First-principles data

HSE06 predicts that Be4ReN5 (P2_1) has a computed electronic band gap of 2.72 eV.
HSE06 predicts that Tl2MgSnS4 (I-42m) has a computed minimum direct energy gap of 1.36 eV.
HSE06 gives CaLa2ZrO6 (P21/c) a computed minimum direct energy gap of 6.16 eV.
r2SCAN+U gives BeMnAlO4 (P21/c) a bulk modulus K of 204 GPa.
r2SCAN+D4 gives (H2SO4)2(N3S4)(HSO4) (P1) a computed minimum direct energy gap of 2.90 eV.
PBE gives Cu5Si2S7 (C2) a volumetric mass density of 3.92 g cm⁻³, a cohesive energy per atom of 3.78 eV per atom and a density of states at the Fermi level of 0.30 per eV per atom. When Cu5Si2S7 (monoclinic) is measured, the density is 4.1 g/cm³.
r2SCAN+U gives ZnCo3Fe8O16 (Pm) a volumetric mass density of 5.26 g cm⁻³ and a decomposition energy (negative if stable) of 16 meV/atom.
PBE predicts that KGaRuO4 (C2) has a net spin moment of 0.00 Bohr magnetons per atom.
PBE gives RbRhS2 (R-3m) a net spin moment of 0.00 Bohr magnetons per atom.
PBEsol predicts that BaAlSi (P-6m2) has an electron-phonon-coupling-weighted log-average phonon energy of 12.2 meV, an intrinsic London penetration depth of 75 nm, a clean-limit coherence length of 106 nm, a spread of SC gap Δ(k) over the FS of 26 % and a λep⟨(ħω)²⟩ of 185 meV².
r2SCAN+U predicts that Fe3TaO6 (P1) has a max. atomic moment of 3.91 μ_B, a net magnetization of 0.53 T and a magnetic energy difference ΔE = E_other − EFM (lowest-energy other order) of -44 meV per magnetic atom.
r2SCAN+rVV10 predicts that Li5AuBi2 (I-42d) has a volumetric mass density of 7.25 g cm⁻³, a cohesive energy per atom of 2.64 eV per atom and a density of states at the Fermi level of 0.004 per eV per atom.
r2SCAN+rVV10 predicts that CdVI4 (Cm) has a V/N of 40.9 Å³/atom.
PBE gives InS (Pnnm) a formation energy per atom of -0.52 eV per atom. Measurements on InS (Pnnm) find a formation enthalpy of -0.7157 eV/atom (298.15 K).
r²SCAN gives TlAlMo2O8 (P-3m1) a V/N of 16.5 Å³/atom.
r2SCAN+rVV10 predicts that Ag2InAlTe4 (I-4) has a net spin moment of 0.00 Bohr magnetons per atom.